Task: estimate the HSE result for the In-Al-Bi compound InAlBi₂ (space group Pmmn) (remark: without LO-TO splitting).
Answer: ω_max(Γ) 200 cm^-1

Task: estimate the r²SCAN result for lanthanum copper nitride (LaCuN) (space group P4₂/mmc).
Answer: cell volume per atom 17.2 A^3/atom

Q: What does WC give for θ-MnN (space group I4/mmm) (+2.4% biaxial strain in the (001) plane)?
A: The total magnetic moment per atom is 0.00 μ_B/atom.

Task: estimate the r2SCANh result for YAgSeS (space group P3m1) (+1% biaxial strain in the (0001) plane).
Answer: calculated direct band gap 2.762 eV

Q: What does HSE give for Sr₆Ca₂N₄Se (space group R3m)?
A: The cell volume per atom is 26.7 A^3/atom.

Q: What does HSE06+D3(BJ) give for AlSeH (space group P1) (on the lattice of GaSeH)?
A: The calculated direct band gap is 3.748 eV.

Q: What does rVV10 give for molybdenum tin oxide (MoSnO₂) (space group C2/m)?
A: The DOS near E_F (about ±0.4 eV) is 0.395 states/eV per atom and the highest spin magnetic moment among all atomic sites is 1.492 μ_B.

Task: estimate the r²SCAN result for CuPSe (space group Pmn2₁).
Answer: cell volume per atom 17.7 A^3/atom